Calculated properties

- trigonal HfNi2As2 (P-3m1, no. 164), neutral Hf antisite on the Ni site (HfNi), 30 atoms per supercell, pure elements as reference: OFR2 (remark: doubtful: it includes the strain energy of another functional's geometry) E_form -0.13 eV
- tetragonal Zn2SnSe4 (I-42m, no. 121), neutral missing Sn atom (VSn), 35 atoms per supercell, pure elements as reference: DFT (r2SCAN) E_form 2.76 eV
- tetragonal TiNbMoAl5 (P4/mmm, no. 123), neutral Al antisite on the Mo site (AlMo), 32 atoms per supercell, pure elements as reference: LAK (remark: doubtful: it includes the strain energy of another functional's geometry) E_form -0.80 eV
- orthorhombic Rb2AsP2 (Fmmm, no. 69), neutral missing As atom (VAs), 30 atoms per supercell, pure elements as reference: DFT-LDA (remark: doubtful: it includes the strain energy of another functional's geometry) E_form 1.70 eV
- trigonal V2CoNi2Si4 (P3m1, no. 156), neutral missing Ni atom (Va_Ni) (next to 7 Si and 1 V), 36 atoms per supercell, pure elements as reference: DFT (PBEsol) E_form 3.08 eV
- In7As2Sb5 (P1), neutral Sb interstitial, 42-atom cell, from the pure elements: DFT (PBEsol) E_form 2.21 eV
- monoclinic MgZn5S4Se2 (Cm, no. 8), neutral Cu interstitial (Cu_i), 24 atoms per supercell, pure elements as reference: r²SCAN+D4 E_form 3.07 eV
- cubic Sr3SbBr3 (Pm-3m, no. 221), neutral missing Sb atom (VSb), 28 atoms per supercell, pure elements as reference: DFT (PBEsol) E_form 3.70 eV
- tetragonal RbKCaH4 (I4mm, no. 107), neutral missing H atom (VH) (site 3 of 3), 35 atoms per supercell, pure elements as reference: PET-OMat-S (machine-learned potential) E_form 1.10 eV
- tetragonal Sr2Pd4P3Sb (P-4m2, no. 115), neutral Sb self-interstitial (Sb_i), 30 atoms per supercell, pure elements as reference: r²SCAN+SOC (remark: doubtful: it includes the strain energy of another functional's geometry) E_form 0.89 eV
- trigonal HfZrPtS6 (P3m1, no. 156), neutral missing S atom (VS) (site 1 of 6), 36 atoms per supercell, pure elements as reference: rVV10 E_form 4.23 eV
- trigonal Ba3HfTi2O9 (P-3m1, no. 164), neutral missing Ti atom (VTi), 30 atoms per supercell, pure elements as reference: SOGGA11 (remark: doubtful: it includes the strain energy of another functional's geometry) E_form 14.91 eV
- orthorhombic Ca5Si2Bi (Fmmm, no. 69), neutral missing Bi atom (VBi), 32 atoms per supercell, pure elements as reference: hybrid DFT (HSE06) (remark: doubtful: it includes the strain energy of another functional's geometry) E_form 3.28 eV
- Nb3MoN4 (P-6m2), neutral Mo vacancy, 32-atom cell, from the pure elements: hybrid DFT (HSE06) (remark: doubtful: it includes the strain energy of another functional's geometry) E_form -0.23 eV
- TiMo3S8 (Pmm2), neutral S vacancy (site 1 of 4), 24-atom cell, from the pure elements: r²SCAN+D3(BJ) E_form 2.61 eV
- tetragonal Pd12CuSn3 (P4/mmm, no. 123), neutral missing Pd atom (VPd) (site 3 of 5), 32 atoms per supercell, pure elements as reference: DFT (r2SCAN) E_form 1.01 eV
- trigonal In3Al3As5Sb (P3m1, no. 156), neutral missing Al atom (VAl) (next to 1 As and 3 Sb), 36 atoms per supercell, pure elements as reference: MS2 (remark: doubtful: it includes the strain energy of another functional's geometry) E_form 2.88 eV
- tetragonal La12AgAl3 (P4/mmm, no. 123), neutral missing La atom (VLa) (site 2 of 5), 32 atoms per supercell, pure elements as reference: r²SCAN+rVV10+SOC (remark: doubtful: it includes the strain energy of another functional's geometry) E_form 1.40 eV
- trigonal NbTi2Si3C6 (P3m1, no. 156), neutral missing Nb atom (VNb), 48 atoms per supercell, pure elements as reference: DFT (r2SCAN) E_form 3.78 eV
- monoclinic SrZnC2N4 (P2_1/m, no. 11), neutral missing Zn atom (VZn), 32 atoms per supercell, pure elements as reference: DFT (r2SCAN) E_form 4.79 eV
- cubic MgGa3 (Pm-3m, no. 221), neutral missing Mg atom (VMg), 32-atom supercell, Ga-rich conditions: DFT (r2SCAN) E_form 0.20 eV
- Mo9Pt2Ag (P2/m), neutral Ag-on-Pt antisite, 24-atom cell, from the pure elements: r²SCAN+D3(BJ) E_form 2.13 eV
- orthorhombic BaCaZnS3 (Cmcm, no. 63), neutral missing S atom (VS) (5-fold site), 36 atoms per supercell, pure elements as reference: hybrid DFT (HSE06) (remark: doubtful: it includes the strain energy of another functional's geometry) E_form 3.45 eV
- orthorhombic HfCrCo (Amm2, no. 38), neutral missing Cr atom (VCr) (next to 2 Co, 4 Cr and 6 Hf), 36 atoms per supercell, pure elements as reference: PET-OMat-S (machine-learned potential) E_form 2.51 eV